Simulation summary

amorphous InGaZnO4, O atom (bonded to 1 In and 2 Ga; 3.10 Å from the defect) at an O vacancy holding two H (charge +2; as one H on metal and a hydroxyl; the missing O was bonded to 1 In, 1 Ga and 1 Zn; nearest metals Zn at 1.9 Å, Ga at 2.0 Å, In at 2.5 Å, Ga at 2.7 Å and Ga at 3.1 Å) by LAK on r2SCAN geometries (remark: such values missed their lab check; a learned potential made the glass) => quadrupole coupling C_Q of ¹⁷O 2.98 MHz